DFT results

Task: estimate the MACE-MPA-0 (machine-learned potential) result for ZnGa₂GeO₆ (P4/mmm) (remark: without LO-TO splitting).
Answer: top zone-centre optical mode 740 cm⁻¹

Task: estimate the HSE06 result for Pd₇Sn₃ (C2/m) ((001) biaxial strain, ε = +2%).
Answer: cell volume per atom 16.8 Å³/atom